a-InGaZnO4 at a low density of 5.24 g/cm³, In atom (neighbours O at 2.04, 2.17, 2.20 and 2.42 Å; H at 1.79 Å; nearest metal Zn at 3.03 Å; 1.79 Å from the defect) at interstitial H (charge -1; as H on metal; nearest metals In at 1.8 Å, In at 2.8 Å, Ga at 3.0 Å, Zn at 3.2 Å and In at 3.3 Å)
functional: r2SCAN
remark: not checked against measurements; a learned potential made the glass; usually not the lowest form at this charge; includes a lasting rearrangement of the glass; without the cell's charged background, about 0.2 eV higher per unit of positive charge; with the core hole its sign may differ
initial-state In 1s core-level binding energy shift relative to the In average in the defect-free film: -0.15 eV
initial-state chemical shift of the In 1s XPS binding energy from the same atom's defect-free value: -0.50 eV

Al(acac)I adsorbed on Al/Ir-terminated IrAl(110), acac: acetylacetonate
functional: rev-vdW-DF2
adsorbate net charge from Bader charge analysis: -0.20 e
adsorption-induced work function shift Δφ for a surface area of 1.02 nm² per adsorbate: -0.61 eV
highest harmonic wavenumber of the adsorbate: 3042 cm⁻¹

surface reaction NH3(ads) + F(ads) → NH2(ads) + HF(ads) on Si-terminated PtSi(011) (lattice parameters b < a < c)
functional: harmonic transition-state theory on rev-vdW-DF2
remark: this method missed its lab check on barriers; the saddle is mainly another motion than the bond's breaking
log10 of the forward reaction rate per site in s⁻¹ at unit coverages and 200 °C: -1.9
log10 of the forward reaction rate per site in s⁻¹ at unit coverages and 300 °C: 0.7
log10 of the forward reaction rate per site in s⁻¹ at unit coverages and 400 °C: 2.5
base-10 logarithm of the per-site reverse rate constant in s⁻¹ at 300 °C and unit coverages: 11.8

interstitial H in amorphous In-Ga-Zn oxide (In:Ga:Zn = 1:4:1), charge -1, with H bonded to Ga at 1.63 Å, Ga at 1.65 Å, and 2.34 Å from the nearest O
functional: r2SCAN
remark: a learned potential made the glass; this method's wavenumbers just missed their lab check
harmonic ν_max of H: 2090 cm⁻¹
Bader atomic charge of H: -0.49 e

pristine Mo(110), Cl atom (bonded to 3 Mo of the surface; one of 3 alike) of the adsorbed product of the step TiCl2* → TiCl* + Cl* (earlier: TiCl4 dissociates at its bond to Cl, then the fragment gives Cl to the face), at a coverage of 0.89/nm²
functional: PBEsol ΔSCF on r²SCAN+rVV10 geometries
remark: not checked against measurements; the product may have lower forms
Cl 2p3/2 XPS chemical shift referenced to Cl bonded to Ti in the free TiCl4 molecule after addition of the adsorbate-free surface's work function: -1.87 eV

O vacancy in the near-interface region of SiO2 on polar-face 4H-SiC, 5.2 Å into the amorphous SiO2 from interface 1, the Si face, (0001), of 4H-SiC against SiO2, total charge 0, reaction: Si-Si + H2O → Si-OH + H-Si
functional: r2SCAN
remark: one path at one site in one model; not checked against measurements
forward activation energy: 1.25 eV
E_a,rev: 3.22 eV
E_FS − E_IS: -1.97 eV

C2H4 adsorbed on bare NiAl(110), coverage 1.08 per nm², intact
functional: r²SCAN+rVV10
shortest C(adsorbate)-Ni(surface) bond length: 2.07 Å
maximum adsorption-induced C–C bond length change: 0.092 Å
largest change in carbon-hydrogen bond length on adsorption: 0.004 Å

Ag at the Σ7 (111) twist grain boundary in fcc Cu, dopant on Cu site, 2.58 dopant atoms/nm²
functional: r2SCAN
remark: the solute changed the boundary's structure
closest Ag-Cu approach: 2.43 Å
q_Bader(Ag solute): -0.12 e
grain boundary expansion relative to the clean boundary, measured along the boundary normal: 0.08 Å

vacancy of Te beside a vacancy of Te across the layer in free-standing monolayer 2H-MoTe2
functional: dielectric-dependent range-separated hybrid r²SCAN
ground-state charge for electron chemical potential at midgap: 0.00 e
stable charge state, max.: 0.00 e
most negative thermodynamically stable charge: -1 e

gas-phase reaction W(OMe)6 + H2O → W(OH)(OMe)5 + MeOH
functional: transition-state theory on r²SCAN-D4//PBE0-D3(BJ)
remark: not checked against measurements; the barrier from the reactants' complex may be much higher
log10 of the pseudo-first-order rate coefficient (s⁻¹) at 200 °C under 100 Pa of the co-reactant: -4.8
log10 of the pseudo-first-order rate coefficient (s⁻¹) at 300 °C under 100 Pa of the co-reactant: -3.8
log10 of the pseudo-first-order rate coefficient (s⁻¹) at 400 °C under 100 Pa of the co-reactant: -3.0

NiSi(010) (bare, space group Pnma, shortest axis b), HfCl4 adsorbed on a full inhibitor layer of aniline (bound by aniline → C6H6N* + H*; 2.7 per nm²), surface cell area 1.13 nm², p = 10 Pa
functional: transition-state theory on rev-vdW-DF2//r²SCAN+rVV10
remark: not checked against measurements; the slab has a lower form; with estimated vibrations
log10(equilibrium coverage) of the molecularly adsorbed species at 250 °C, as a fraction of sites and with reactions neglected: -5.0

methyl-functionalized amorphous SiO2 (model of SiOCH) with 2.8 Si-CH3/nm² and 1.4 OH/nm², bis(cyclopentadienyl)ruthenium adsorbed on a full inhibitor layer of bis(dimethylamino)dimethylsilane (bound by SiMe2(NMe2)2 + H* → SiC4H12N* + C2H7N; 0.7 per nm²), simulation cell cross-section 1.45 nm²
functional: r²SCAN+rVV10
remark: not checked against measurements; one patch of a glass that a learned potential made; the slab may have a lower form
molecular adsorption energy (negative if bound): -0.62 eV

CCHCCHCH(C)O + O → CCHCCCH(C)O + OH reaction with all species adsorbed on Ru(10-15)
functional: r²SCAN+rVV10//rev-vdW-DF2
remark: the same calculation in rev-vdW-DF2 missed its lab check
activation energy E_a (reference: reactants adsorbed separately): 1.96 eV

AlN in P63mc, ordered alloy with Y on 1 of 6 Al sites, wurtzite structure, neutral Al5YN6 cell of symmetry P31m, in shear on (10-10) along [-12-10], other stresses relaxed
functional: r2SCAN
remark: on a k-mesh that may miss the band edges
theoretical bandgap E_g under 17.5% shear deformation (lowest empty minus highest filled level, zero when the guest atom adds free electrons or holes): 3.46 eV
theoretical bandgap E_g under 21% shear deformation (lowest empty minus highest filled level, zero when the guest atom adds free electrons or holes): 3.39 eV
theoretical bandgap E_g under 24.5% shear deformation (lowest empty minus highest filled level, zero when the guest atom adds free electrons or holes): 3.36 eV
theoretical bandgap E_g under 28% shear deformation (lowest empty minus highest filled level, zero when the guest atom adds free electrons or holes): 3.34 eV
theoretical bandgap E_g under 31.5% shear deformation (lowest empty minus highest filled level, zero when the guest atom adds free electrons or holes): 3.33 eV

amorphous multicomponent oxide with In, Ga and Zn cations in a mole ratio of 1:3:6, Ga atom (bonded to 4 O; 3.52 Å from the defect) at an O vacancy holding two H (charge 0; as two H on metals; the missing O was bonded to 1 Ga and 3 Zn; nearest metals Zn at 2.0 Å, Zn at 2.1 Å, Ga at 2.6 Å, Zn at 2.8 Å and Zn at 3.3 Å)
functional: r2SCAN
remark: such values missed their lab check; a learned potential made the glass
C_Q (e²qQ/h) of ⁷¹Ga: -13.8 MHz
η (EFG): 0.36

a free-standing (011) film of 5 cation layers cut from monoclinic (P21/c) HfO2, bare
functional: r²SCAN+rVV10
remark: not checked against measurements
average cation Bader charge in cation layer 1 (counted from the surface with the higher vacuum level): 2.58 e
average cation Bader charge in cation layer 2 (counted from the surface with the higher vacuum level): 2.64 e
average cation Bader charge in cation layer 3 (counted from the surface with the higher vacuum level): 2.66 e
average cation Bader charge in cation layer 4 (counted from the surface with the higher vacuum level): 2.64 e
average cation Bader charge in cation layer 5 (counted from the surface with the higher vacuum level): 2.58 e

AlMe2Cl adsorbed on amorphous Al2O3 with 7.2 OH per nm², not dissociated, surface concentration 0.90E14 cm-2
functional: RPA@PBEsol//r²SCAN+rVV10
remark: not checked against measurements; one small patch, and a learned potential made the glass; counts from the monomer, though the vapour can be largely dimers; the surface is metastable, as it has a lower form; a bond of the surface opens
ΔE_ads (negative means binding): -2.01 eV

self-trapped holes (a peroxide at charge +2) in amorphous In-Zn oxide (In:Zn = 2:1), Fermi level at the conduction band minimum, against the perfect film
functional: HSE06
remark: a learned potential made the glass; not checked against measurements, and a related check on crystals missed
standard deviation over sites at the top of the valence band of the formation energy (charge +2): 0.22 eV

amorphous multicomponent oxide with In, Ga and Zn cations in a mole ratio of 2:1:1, O atom (bonded to 1 In, 1 Ga and 1 Zn at 1.80 to 2.10 Å), quenched structure 1, no defects
functional: r²SCAN with semicore states
remark: such values missed their lab check; a learned potential made the glass
electric quadrupole coupling constant C_Q of the O-17 nucleus: 4.45 MHz

P in place of one Ti atom 1.0 Å below the Si-terminated C49-TiSi2(021) surface, axes a < c < b, P relaxes off the site
functional: BEEF-vdW on rescaled rev-vdW-DF2 geometries
remark: the same calculation in rev-vdW-DF2 missed its lab check on pure metals; the real surface would probably be partly covered by its own adatoms; metastable, as the impurity lies lower away from the site
E_form(P_Ti) with respect to PH3(g) − 3/2 H2(g) and solid Ti: 2.47 eV

elemental silicon (Si), boron–oxygen defect pair (B_Si–O_i), charge -1, C1 but nearly Cs symmetry, atom: the defect's B, with 4 Si as neighbours
functional: r2SCAN
Einstein wavenumber ν̃_E in the stiffest direction with the remaining atoms held fixed: 627 cm⁻¹
middle principal Einstein frequency of the atom with the rest of the lattice held fixed: 593 cm⁻¹
single-atom vibrational frequency in the softest direction with all other atoms frozen: 549 cm⁻¹

Br⁻ + SnCl3⁺ ion-pair channel of gas-phase SnCl3Br under electron impact
functional: PBE0-D3(BJ)//ωB97X-D3(BJ)
remark: not checked against measurements
thermochemical threshold E_th(0 K): 8.42 eV

4H-carborundum, oxygen–oxygen defect pair (O_i–O_i), 4H polytype, charge +1, spin 1/2, about Cs symmetry, nucleus: O with 1 C at 1.39 Å and 2 Si at 1.70 to 1.71 Å, part of the defect, 1.39 Å from the atom with the most spin
functional: PBEsol on HSE06 geometries
remark: this charge is never the stable one
¹⁷O Fermi contact term: -15.7 MHz
anisotropic part b of the ¹⁷O hyperfine interaction (A∥ = a_iso + 2b): -5.84 MHz
eQV_zz/h at the ¹⁷O nucleus: 9.00 MHz
Voronoi spin population of the atom: 0.038 electrons

interstitial O2 in amorphous In-Zn-O (In:Zn = 1:1)
functional: HSE06
remark: a learned potential made the glass; not checked against measurements, and a related check on crystals missed; the sites that gave a value needn't be typical
SD of ε(0/-1) over sites next to voids: 0.35 eV